[r2SCAN+rVV10] 2D α-In₂Se₃-like AlInSeTe₂ with the bottom-to-top atomic sequence Te-Al-Se-In-Te, polar form = the one with the fourfold metal at the bottom, this one polar too but AbBaC-stacked, on a lattice relaxed for itself (remark: not checked against measurements): ΔE_tot w.r.t. the polar polymorph = 10.35 meV per 5-atom cell
[DFT-PBEsol] 2D α-In₂Se₃-like AlInSe₂Te with the bottom-to-top atomic sequence Se-Al-Te-In-Se, the polar form is the one with its fourfold metal below, in a form with sixfold metals and the middle anion off-centre, on its own relaxed lattice (remark: not checked against measurements; rough, as the gap is nearly or fully closed; the gap closes away from the polar form, so it's sensitive to the k-mesh; the polar form is unstable): ΔE_tot w.r.t. the polar polymorph = -185.48 meV per 5-atom cell
[DFT-PBEsol] α-In₂Se₃-type monolayer Ga₂SSe₂ (Se-Ga-S-Ga-Se, bottom to top), in a form with sixfold metals and the middle anion centred (AbCaB), on its own relaxed lattice (remark: not checked against measurements): ΔE_tot w.r.t. the polar polymorph = 447.79 meV per 5-atom cell
[DFT-PBEsol] α-In₂Se₃-like monolayer Al₂Te₃, in a form that is polar, but stacked as AbBaC, on its own relaxed lattice (remark: not checked against measurements; the gap closes away from the polar form, so it's sensitive to the k-mesh): ΔE_tot w.r.t. the polar polymorph = 6.79 meV per 5-atom cell
[r2SCAN+rVV10] α-In₂Se₃-type monolayer of Al₂SSe₂ (S-Al-Se-Al-Se from the bottom), the polar form is the one with its fourfold metal below, in a form with sixfold metals and the middle anion off-centre, on the polar form's lattice (remark: not checked against measurements): ΔE_tot w.r.t. the polar polymorph = 112.41 meV per 5-atom cell
[r2SCAN+rVV10] single quintuple layer of GaInSe₃ in the α-In₂Se₃ type with Se-Ga-Se-In-Se atomic sheets from the bottom, the polar form is the one with its fourfold metal below, lowest form kept from a search in a 1×1 cell, on the polar form's lattice, space group P3m1 (remark: not checked against measurements; only roughly relaxed, and may have returned to the polar or another known form): ΔE_tot w.r.t. the polar polymorph = 6.00 meV per 5-atom cell, magnitude of the electrostatic potential step across it = 1.37 V, vertical distance between the topmost and bottommost atoms = 6.47 Å